r2SCAN+U gives monoclinic Mn3O4Sr (space group #9) an energy lowering from the trial's own spin structure to the most stable one found, whether collinear or non-collinear of 2.6 meV per magnetic atom, an energy lowering due to spin noncollinearity with the structure frozen of 0.9 meV per magnetic atom and a stabilisation energy of non-collinear magnetic order with respect to the lowest-energy collinear order of 2.6 meV per magnetic atom.
r²SCAN gives trigonal Ag11AlF39Fe3Mg11O3 (space group #143) an energy lowering from the trial's own spin structure to the most stable one found, whether collinear or non-collinear of 0.0 meV per magnetic atom, an energy lowering due to spin noncollinearity with the structure frozen of 0.0 meV per magnetic atom, a stabilisation energy of non-collinear magnetic order with respect to the lowest-energy collinear order of 0.0 meV per magnetic atom, an E(lowest coplanar or collinear) − E(noncoplanar) of 0.0 meV per magnetic atom, an EFM − E_min (minimum over collinear and non-collinear orders) of 192 meV per magnetic atom and a magnetisation μ₀M with spins free to rotate of 0.07 T.
r²SCAN gives trigonal GaMnO6ScY (space group #157) an energy lowering from the trial's own spin structure to the most stable one found, whether collinear or non-collinear of 8.8 meV per magnetic atom, an energy lowering due to spin noncollinearity with the structure frozen of 9.1 meV per magnetic atom, an angle between moments on the nearest non-collinearly aligned neighbours of 120 °, a stabilisation energy of non-collinear magnetic order with respect to the lowest-energy collinear order of 8.8 meV per magnetic atom, an E(lowest coplanar or collinear) − E(noncoplanar) of 0.0 meV per magnetic atom and an EFM − E_min (minimum over collinear and non-collinear orders) of 88 meV per magnetic atom.
r2SCAN+U gives orthorhombic Fe2O6W (space group #36) an energy lowering from the trial's own spin structure to the most stable one found, whether collinear or non-collinear of 12.3 meV per magnetic atom, an energy lowering due to spin noncollinearity with the structure frozen of 10.0 meV per magnetic atom, an angle between moments on the nearest non-collinearly aligned neighbours of 104 °, a stabilisation energy of non-collinear magnetic order with respect to the lowest-energy collinear order of 12.3 meV per magnetic atom, an E(lowest coplanar or collinear) − E(noncoplanar) of 0.0 meV per magnetic atom and an EFM − E_min (minimum over collinear and non-collinear orders) of 195 meV per magnetic atom.
r²SCAN gives cubic Ca3Ir2Mg2O12Sr (space group #201) an energy lowering from the trial's own spin structure to the most stable one found, whether collinear or non-collinear of 6.0 meV per magnetic atom, an energy lowering due to spin noncollinearity with the structure frozen of 2.6 meV per magnetic atom, an angle between moments on the nearest non-collinearly aligned neighbours of 95 °, a stabilisation energy of non-collinear magnetic order with respect to the lowest-energy collinear order of 2.4 meV per magnetic atom, an E(lowest coplanar or collinear) − E(noncoplanar) of 0.0 meV per magnetic atom and a magnetisation μ₀M with spins free to rotate of 0.00 T.
r2SCAN+U+rVV10 predicts that orthorhombic copper metasilicate (space group #51) has an energy lowering from the trial's own spin structure to the most stable one found, whether collinear or non-collinear of 0.0 meV per magnetic atom, an energy lowering due to spin noncollinearity with the structure frozen of 0.0 meV per magnetic atom, a stabilisation energy of non-collinear magnetic order with respect to the lowest-energy collinear order of 0.0 meV per magnetic atom, an E(lowest coplanar or collinear) − E(noncoplanar) of 0.0 meV per magnetic atom, an EFM − E_min (minimum over collinear and non-collinear orders) of 2 meV per magnetic atom and a magnetisation μ₀M with spins free to rotate of 0.00 T.